DFT results

AlNa3O8P2 [C2/m, monoclinic] / r2SCAN / elastic stiffness C44: 29.1 GPa / elastic stiffness C55: 52.5 GPa / elastic stiffness C66: 66.0 GPa / elastic stiffness C15: 2.7 GPa / elastic stiffness C25: 13.9 GPa / elastic stiffness C35: 7.6 GPa
Ga3Sc3Zn [C2/m, monoclinic] / r2SCAN / elastic stiffness C46: 2.7 GPa